crystal & system & functional & remark & O 1s binding energy shift in the initial-state approximation, relative to the O mean in the pristine film [eV] & initial-state O 1s core-level shift (CLS) from the same atom's binding energy in the pristine structure [eV] \\
\hline
In-Zn-O in the amorphous phase (In:Zn at. ratio 5:1) & O atom (bonded to 3 In and 1 Zn; 2.59 Å from the defect) at an O vacancy (charge 0; the missing O was bonded to 2 In and 1 Zn; nearest metals Zn at 1.7 Å, In at 2.1 Å, In at 2.5 Å, Zn at 2.7 Å and In at 3.0 Å) & r2SCAN & not checked against measurements; a learned potential made the glass; it may ionize in a larger cell; with the core hole its sign may differ & 0.59 & 0.36 \\